{"compound": "Ti₂LiSb₃", "space_group": "P-4m2, no. 115", "method": "PBEsol", "density of states within about 0.2 eV of the Fermi level [states/eV per atom]": 0.733, "shear modulus (Hill average) [GPa]": 45.96, "Young's modulus (Hill average) [GPa]": 117.0, "elastic constant C11 [GPa]": 128.2, "elastic constant C12 [GPa]": 75.51, "elastic constant C13 [GPa]": 52.14}
{"compound": "VTe₂", "space_group": "P-3m1, no. 164", "system": "sheared by +2.4% between the [1-100] and [0001] axes", "method": "rVV10", "density of states within about 0.2 eV of the Fermi level [states/eV per atom]": 0.879, "mean Fermi velocity [10⁵ m/s]": 1.858, "spin polarisation near the Fermi level [%]": 74.42, "largest spin moment on one atom [μB]": 1.358, "energy relative to the unstrained cell [meV/atom]": 0.742, "shear stress [GPa]": 0.361}
{"compound": "NbMo₂Ir", "space_group": "Ama2, no. 40", "method": "MS-PBEl", "density of states within about 0.2 eV of the Fermi level [states/eV per atom]": 1.025}
{"compound": "SrHgIn₂Ge", "space_group": "I4mm, no. 107", "method": "HSE06", "remark": "doubtful", "density of states within about 0.2 eV of the Fermi level [states/eV per atom]": 0.229}
{"compound": "CdSn₂As₂", "space_group": "R-3m, no. 166", "method": "LAK", "density of states within about 0.2 eV of the Fermi level [states/eV per atom]": 0.263}
{"compound": "Ga₄N₂PAs", "space_group": "R3m, no. 160", "system": "at the lattice parameters of Al₄N₂PAs", "method": "PBEsol", "density of states within about 0.2 eV of the Fermi level [states/eV per atom]": 0.111}
{"compound": "AlSc₂In", "space_group": "Pmmm, no. 47", "method": "PBEsol", "density of states within about 0.2 eV of the Fermi level [states/eV per atom]": 0.878, "mean Fermi velocity [10⁵ m/s]": 2.661, "shear modulus (Hill average) [GPa]": 44.78, "Young's modulus (Hill average) [GPa]": 112.6, "Drude plasma energy (mean over directions) [eV]": 3.407, "resistivity times mean free path, ρλ (mean over directions) [10⁻¹⁶ Ω m²]": 15.65}
{"compound": "Ir4In4AlB", "space_group": "C2/m", "method": "HSE06", "density of states within about 0.2 eV of the Fermi level [states/eV per atom]": 0.266}